Compound & Space group & Theory & Formation energy [eV/atom] \\
\hline
Hf-Ta-Ga compound Hf2TaGa2 & No. 127 & r2SCAN meta-GGA & -0.5 \\
CrSn2 & Fddd & r2SCAN meta-GGA & 0.1 \\
ordered K0.5Li0.5CuTe & No. 12 & r2SCAN meta-GGA & -0.7 \\
Ta-Mo-Ir compound Ta2MoIr & No. 123 & r2SCAN meta-GGA & -0.5 \\
thallium cerium samarium sulfide Tl3CeSm2S6 & No. 12 & r²SCAN+rVV10 & -1.7 \\
Rb2ThBr5Cl & No. 107 & r²SCAN+rVV10 & -2.1 \\
thulium iron silicide TmFe4Si2 & No. 58 & r2SCAN meta-GGA & -0.4 \\
9R elemental sodium & - & r2SCAN meta-GGA & 0.0 \\